First-principles data

Formula, Symmetry, System, Functional, Remark, Result, observed
Cu3Mo2O9, P-1, "Br substituting for O (site 3 of 9), 1 in 18", DFT-r2SCAN, -, largest on-site spin moment 0.628 μB, -
V2Pt2S3Se5, P1, -, DFT-r2SCAN, -, largest on-site spin moment 1.190 μB, -
Fe2GeO5, Cmcm, -, HSE12s, -, largest on-site spin moment 4.223 μB, -
dimagnesium silicate, Cmc2_1, "substitutional molybdenum impurity at the silicon site, 1 in 6", DFT-HSE06, doubtful: two programs disagree under PBEsol, largest on-site spin moment 1.157 μB, -
cubic strontium ferrate(IV), -, -, N12-SX, -, largest on-site spin moment 2.886 μB, "ordered moment = 2.7 μB (cubic perovskite, for Fe, 77 K, stoichiometric, helical order)"
V2Si2O7, C2/m, -, r2SCAN+D3(BJ), -, largest on-site spin moment 1.690 μB, -
VNbO4, C2/c, -, LAK, -, largest on-site spin moment 1.792 μB, -
Mg15PTe16, R3m, -, TASK, -, largest on-site spin moment 0.335 μB, -
NpAl4, Imma, "(100) surface, 4.4 Å film", PBEsol+SOC, not the ground state, largest on-site spin moment 3.560 μB; largest single-atom μ_orb (magnitude) 3.575 μB, -
MgMnCo3O8, C2, -, DFT-PBEsol, -, largest on-site spin moment 2.661 μB, -
Cs2MnSnTe4, Fddd, "(001) surface plane, 12.7 Å film", HISS, -, largest on-site spin moment 4.596 μB, -
LaIr2O6, P-31m, -, DFT-HSE06, -, largest on-site spin moment 0.867 μB, -
ErBi2O4I, P4/mmm, -, DFT-PBEsol, -, largest on-site spin moment 2.854 μB, -
LiHSe, Cc, "neutral Li vacancy, 72-atom cell", DD-RSH-CAM, -, largest on-site spin moment 0.070 μB, -
copper(II) metasilicate, Pmma, -, DFT (LDA), not the ground state, largest on-site spin moment 0.614 μB, -
Rb2ReCl6, Fm-3m, "(111) surface plane, 23.0 Å film", r2SCAN+D3(BJ), not the ground state, largest on-site spin moment 2.056 μB, -